LaTaN$_2$O (Pmc2$_1$, no. 26), neutral O$_{i}$, 40-atom cell, from the pure elements by hybrid DFT (HSE06) (remark: doubtful: it includes the strain energy of another functional's geometry) -> E$_{form}$ -0.2 eV
lead tin selenide (Pb$_5$SnSe$_6$) (P$\bar{3}$m1, no. 164), neutral Vac$_{Pb}$ (site 1 of 3), 36-atom cell, from the pure elements by hybrid DFT (HSE06) (remark: doubtful: it includes the strain energy of another functional's geometry) -> E$_{form}$ 2.1 eV